{"compound": "otherwise adsorbate-free Si(001)-(2×1)", "system": "reaction SiH2CH3* → SiH2* + CH3* (decomposition of an adsorbed fragment; the group's CH3 moves to a surface Si atom that is bonded to its site, and its Si atom bonds to a surface Si atom that is bonded to its site) at neighbouring atoms of two dimers in one row (Si-SiH2CH3 and Si-H), A = 2.36 nm² per surface cell", "method": "transition-state theory on HSE06-D3(BJ)//r2SCAN+rVV10", "remark": "r2SCAN+rVV10 missed its lab check on barriers; a bare dimer is flat rather than buckled in some state", "decadic logarithm of the kinetic constant for passing over the barrier, k in s⁻¹, at 400 °C": 3.3, "decadic logarithm of the kinetic constant for passing over the barrier, k in s⁻¹, at 600 °C": 5.2, "decadic logarithm of the kinetic constant for passing over the barrier, k in s⁻¹, at 800 °C": 6.4, "decadic logarithm of the kinetic constant for passing over the barrier, k in s⁻¹, at 1000 °C": 7.2}